{"compound": "LaCl3(10-10)", "system": "reaction La* + 3 Cl* + 2 iPrOH(g) → La vacancy + LaCl(OiPr)2(g) + 2 HCl(g) at a top La atom (originally bonded to 8 Cl), 1.96 nm² cell", "method": "r2SCAN+rVV10", "remark": "this method missed its lab check on which materials etch", "overall reaction energy per atom removed [eV]": 5.95}